Calculations on rhombohedral barium titanate (-1.5% uniaxial strain along [0001]) with GGA-PBE yield an average transverse strain of 0.141 %.
With GGA-PBEsol, we obtain for S7TeZn8 in #156 (+1.2% uniaxial strain along [11-20]) an average transverse strain of -0.349 %.
With GGA-PBE, we obtain for CuO in P42/mmc (-1.5% uniaxial strain along [001]) an average transverse strain of 0.655 %.
Calculations on chalcopyrite copper indium diselenide in #122 (-1% uniaxial strain along [001]) with GGA-PBE yield an average transverse strain of 0.395 %.
Calculations on TaWMo2N4 in P3m1 (-0.5% uniaxial strain along [0001]) with GGA-PBEsol yield an average transverse strain of 0.120 %.
With r2SCAN+D3(BJ), we obtain for SnSTe in P3m1 (+1% uniaxial strain along [0001]) an average transverse strain of -0.112 %.
With GGA-PBE, we obtain for beta-tin nitride (-1.5% uniaxial strain along [0001]) an average transverse strain of 0.395 %.
With rev-vdW-DF2, we obtain for Ge2Bi2Te5 in R3m (-0.5% uniaxial strain along [1-100]) an average transverse strain of 0.122 %.
With r²SCAN, we obtain for O8Si3Ti in #115 (+2% uniaxial strain along [001]) an average transverse strain of -0.851 %.
With GGA-PBE, we obtain for Pb2Pt3STe in #160 (-1% uniaxial strain along [0001]) an average transverse strain of 0.575 %.
Calculations on C2SiTa in #186 (-0.75% uniaxial strain along [1-100]) with GGA-PBEsol yield an average transverse strain of 0.173 %.
Calculations on Al2As3Ga3N2 in #160 (-1.5% uniaxial strain along [0001]) with GGA-PBE yield an average transverse strain of 0.396 %.
With PBE+D3(BJ), we obtain for WS2 (tungsten disulfide) in #194 (-0.75% uniaxial strain along [1-100]) an average transverse strain of 0.125 %.
Calculations on CdSSeZn in #156 (-1.2% uniaxial strain along [0001]) with DFT-LDA yield an average transverse strain of 0.360 %.
Calculations on FPTa in #156 (+2% uniaxial strain along [1-100]) with PBE+D3(BJ) yield an average transverse strain of -0.609 %.
With r²SCAN, we obtain for Cu3LaPt2 in #191 (+0.8% uniaxial strain along [1-100]) an average transverse strain of -0.261 %.
With GGA-PBE, we obtain for LiNaO6Ta2 in #146 (-0.75% uniaxial strain along [0001]) an average transverse strain of 0.194 %.
Calculations on SSe3W2 in #156 (-0.5% uniaxial strain along [1-100]) with PBE+D3(BJ) yield an average transverse strain of 0.083 %.
With GGA-PBE, we obtain for Ba3O9TaTi2 in #123 (-3% uniaxial strain along [110]) an average transverse strain of 0.851 %.
Calculations on In8S3Se4Te in #156 (+1% uniaxial strain along [1-100]) with r2SCAN+D3(BJ) yield an average transverse strain of -0.274 %.
Calculations on La2Au2GeIn in P3m1 (+2% uniaxial strain along [1-100]) with r²SCAN yield an average transverse strain of -0.841 %.
With GGA-PBE, we obtain for zircon-type lutetium orthovanadate (+1.5% uniaxial strain along [001]) an average transverse strain of -0.445 %.
With GGA-PBEsol, we obtain for GeO8SiZn4 in #82 (+1.5% uniaxial strain along [001]) an average transverse strain of -0.597 %.
Calculations on alpha-cristobalite germanium dioxide (+0.5% uniaxial strain along [110]) with GGA-PBEsol yield an average transverse strain of -0.117 %.